According to a fit to the RPA's screening (on r²SCAN's bands), AlPSeZn [Pmn2_1, no. 31] has a reciprocal screening length of 1.22 Å⁻¹.

At the a fit to the RPA's screening (on r²SCAN's bands) level, elpasolite dipotassium sodium aluminum hexafluoride shows a reciprocal screening length of 1.52 Å⁻¹.

According to a fit to the RPA's screening (on r²SCAN's bands), hexagonal trisodium phosphide has a reciprocal screening length of 1.01 Å⁻¹.

According to a fit to the RPA's screening (on r²SCAN's bands), Ba4Bi4CaCd [I222, no. 23] has a reciprocal screening length of 1.10 Å⁻¹.

According to a fit to the RPA's screening (on r²SCAN's bands), H4K2Pt [I4/mmm, no. 139] has a reciprocal screening length of 1.20 Å⁻¹.

According to a fit to the RPA's screening (on r²SCAN's bands), Li2P2S6 [C2/m, no. 12] has a reciprocal screening length of 1.22 Å⁻¹.

According to a fit to the RPA's screening (on r²SCAN's bands), LiBH4 [P42/nmc] has a reciprocal screening length of 1.24 Å⁻¹.

At the a fit to the RPA's screening (on r²SCAN's bands) level, BK3P2 [C2/c, no. 15] shows a reciprocal screening length of 1.14 Å⁻¹.

At the a fit to the RPA's screening (on r²SCAN's bands) level, Br4H8N2 [P222_1, no. 17] shows a reciprocal screening length of 1.15 Å⁻¹.

According to a fit to the RPA's screening (on r²SCAN's bands), As2BaK2Sr [P2_1/m, no. 11] has a reciprocal screening length of 1.12 Å⁻¹.

According to a fit to the RPA's screening (on r²SCAN's bands), Mg2STe [I-42d, no. 122] has a reciprocal screening length of 1.14 Å⁻¹.

At the a fit to the RPA's screening (on r²SCAN's bands) level, Ca6Sn5Si7O30 [P-1] shows a reciprocal screening length of 1.42 Å⁻¹.

According to a fit to the RPA's screening (on r²SCAN's bands), AsBaISr [P-3m1, no. 164] has a reciprocal screening length of 1.13 Å⁻¹.

According to a fit to the RPA's screening (on r²SCAN's bands), Na3As (trisodium arsenide) [Fm-3m, no. 225] has a reciprocal screening length of 1.03 Å⁻¹.

At the a fit to the RPA's screening (on r²SCAN's bands) level, cubic caesium potassium antimonide shows a reciprocal screening length of 1.08 Å⁻¹.

At the a fit to the RPA's screening (on r²SCAN's bands) level, Ag2SnTe2 [P-3m1, no. 164] shows a reciprocal screening length of 1.22 Å⁻¹.

According to a fit to the RPA's screening (on r²SCAN's bands), AlCd2LiS4 [I-4, no. 82] has a reciprocal screening length of 1.24 Å⁻¹.

At the a fit to the RPA's screening (on r²SCAN's bands) level, PbSb2Te4 [R-3m, no. 166] shows a reciprocal screening length of 1.14 Å⁻¹.

At the a fit to the RPA's screening (on r²SCAN's bands) level, BNaO8S2 [I-4, no. 82] shows a reciprocal screening length of 1.46 Å⁻¹.

According to a fit to the RPA's screening (on r²SCAN's bands), SSeSr2 [R-3m, no. 166] has a reciprocal screening length of 1.23 Å⁻¹.

At the a fit to the RPA's screening (on r²SCAN's bands) level, Rb2NaAsBr6 [Fm-3m] shows a reciprocal screening length of 1.15 Å⁻¹.

According to a fit to the RPA's screening (on r²SCAN's bands), Al5Be4In3S16 [P1, no. 1] has a reciprocal screening length of 1.24 Å⁻¹.

At the a fit to the RPA's screening (on r²SCAN's bands) level, CaMg9O10 [Pmmm, no. 47] shows a reciprocal screening length of 1.44 Å⁻¹.

According to a fit to the RPA's screening (on r²SCAN's bands), GeAs2Te4 [R-3m] has a reciprocal screening length of 1.20 Å⁻¹.